Computed values

BaMg5Ni2 in Immm / MACE-MPA-0 (machine-learned potential) / formation energy per atom: -0.10 eV per atom
C2Ge3Si5 in Cm, at a pressure of 9 GPa / PBEsol / average volume per atom: 15.3 Å3/atom
tungsten oxydichloride (WOCl2) in C2/m, at a pressure of 3 GPa / rev-vdW-DF2 / average volume per atom: 17.7 Å3/atom
beryllium telluride (BeTe) in F-43m, +2.4% [110] uniaxial strain / r2SCAN / effective mass of electrons: 0.37 m_e